DFT results

compound & case & method & remark & contrib. of named motion to band [%] \\
\hline
hydroxylated α-cristobalite SiO$_2$(101) (single silanols, 4.9 OH/nm²) & band of the skeletal bend at Si bonded to three Cl and O (mixed with the antisymmetric Si-Cl stretch of Cl bonded to Si; bend of OH bonded to Hf; one mode per cell) at the reacting site after the step Hf-O-H* + SiCl4 → Hf-O-SiCl3* + HCl (earlier: HfCl4 binds at O-H and loses Cl as HCl, then H2O replaces the grafted group's Cl with OH, releasing HCl (three times)), in-plane cell area of 1.6 nm² & r2SCAN+rVV10 & the product may have lower forms & 31 \\